Calculated properties

PBEsol run on Zr4CN (110) surface in I41md, film thickness 8.1 Å finished: surface energy γ = 2.51 J/m^2
PBEsol run on TiIn2 in Cmmm, (100) surface, 8.5 Å film finished: surface energy γ = 1.09 J/m^2
PBEsol run on MoWTa2 (110) surface in P4mm, film thickness 4.5 Å finished: surface energy γ = 3.08 J/m^2
TM run on Zn6AuPd2 (10-10) surface in P-62m, film thickness 6.4 Å (remark: doubtful: it includes the strain energy of another functional's geometry) finished: surface energy γ = 1.60 J/m^2